Calculated properties

* carbon-doped oxide (SiCOH) with two CH3 for every three Si (amorphous Si27C18O45H54 model), one CO molecule: transition-state theory on rev-vdW-DF2 on r²SCAN+rVV10 geometries (remark: not checked against measurements; the glass is a bond-switching model; uncertain by an order of magnitude or more; a real film may be far more permeable; in some cells a lower path may be missing, or the top is approximate, as no saddle converged, or one of the path's saddles is unconfirmed, so the barrier may be too low) log10 permeability in mol/(m s Pa) at 25 °C (dilute-gas limit, median of 5 cells) -19.5, log10 permeability in mol/(m s Pa) at 200 °C (dilute-gas limit, median of 5 cells) -17.7, log10 permeability in mol/(m s Pa) at 400 °C (dilute-gas limit, median of 5 cells) -16.8
* gaseous Hf(GeH3)Cl3, name: trichloro(germyl)hafnium: ωB97M-V without VV10//ωB97X-D3(BJ) magnitude of the dipole moment 0.76 D
* reaction Ir(EtCp)(cod)* → Ir(cyclo[C(CHCH3)CHCHCHCH])(cod)* + H* on Ir(111) precovered with 3.7 NH per nm², 1.61 nm² cell, cod: 1,5-cyclooctadiene: RPBE//rev-vdW-DF2 (remark: the search may have missed a lower arrangement of the layer; any barrier to entering the layer is left out) energy of the activated complex relative to the reactant in the gas phase 1.86 eV
* 4H-SiC (P63mc), Sb migration by the interstitial mechanism, path: the lowest for long-range travel within one plane, charge +3: PBEsol (remark: a rival form or path lies close; not checked against measurements) minimum eigenvalue of ΔP_ij = P_ij(saddle) − ⟨P_ij(ground state)⟩, averaged over orientations, P being the elastic dipole tensor (positive for expansion) -3.1 eV, intermediate principal value of the saddle-point elastic dipole tensor relative to the orientation-averaged ground state (positive = expansive) -2.8 eV, largest eigenvalue of ΔP_ij = P_ij(saddle) − ⟨P_ij(ground state)⟩ averaged over orientations (positive for lattice expansion) 13.4 eV